Within HSE, In$_{2}$BNP$_{2}$ [Cm, no. 8] (uniaxial strain ε = -2.25% along [001]) is found to have a theoretical direct band gap of 0.751 eV, a strain energy of 3.458 meV/atom and a uniaxial stress (+ tensile, − compressive) of -2.840 GPa. VIrGa [I4mm, no. 107] was studied in TM, where its E$_{form}$ equals -0.5 eV/atom. PdNi3Si4 [Amm2] (+1% biaxial strain in the (100) plane) was studied in r²SCAN, where its electron-phonon coupling strength λ equals 0.303 and its electronic mean free path at room temperature equals 11.35 nm. Sr$_{3}$Sc$_{2}$O$_{7}$ [I4/mmm, no. 139] was studied in GGA-PBEsol, where its E$_{form}$ equals -2.8 eV/atom. K$_{2}$PtBr$_{4}$ [P4/mmm, no. 123] was studied in HSE06@PBE, where its theoretical bandgap equals 2.7 eV. Within HSE, MgHg$_{3}$Te$_{4}$ [P-4m2, no. 115] is found to have a volume of 35 Å3/atom. RbCl2 [C2/m] (on the lattice of CsCl2) was studied in r²SCAN (remark: without LO-TO splitting), where its highest-frequency Γ mode without LO–TO splitting equals 368 cm^-1. Within r²SCAN+SOC, ZrPd$_{2}$Au [I4/mmm, no. 139] (at 5 GPa) is found to have a volume of 16 Å3/atom. HfTiSi [I4/mmm, no. 139] was studied in MS0, where its volume equals 17 Å3/atom. Within DSH, Br6Li2RbSb [R-3, #148] (biaxial ε∥ = +0.8%, (0001) plane) is found to have a theoretical direct band gap of 4.991 eV. Within GGA-PBEsol, BaLaMg$_{2}$ [P4/mmm, no. 123] is found to have a volume of 34 Å3/atom. Zr2Rh2AsP [P-4m2] was studied in GGA-PBEsol, where its static dielectric constant ε$_{0}$ equals 22. Within GGA-PBEsol, YPd$_{2}$Al [P6$_{3}$/mmc, no. 194] (at 6 GPa) is found to have a D(E) averaged from about 0.2 eV below to about 0.2 eV above E$_{F}$ of 0.540 states/eV per atom. Within PET-OMat-S+D3(BJ) (machine-learned potential), CsScTe$_{2}$ [R3m, no. 160] (remark: without LO-TO splitting) is found to have a highest-frequency Γ mode without LO–TO splitting of 237 cm^-1. Mg$_{2}$Zn$_{3}$S$_{3}$Te$_{2}$ [R3m, no. 160] (uniaxial strain ε = +1% along [1-100]) was studied in HSE, where its theoretical direct band gap equals 1.530 eV, its strain energy equals 0.521 meV/atom and its uniaxial stress (+ tensile, − compressive) equals 0.678 GPa. MoW2H3 [Cmcm] was studied in MACE-MPA-0 (machine-learned potential), where its E$_{form}$ equals 0.1 eV/atom.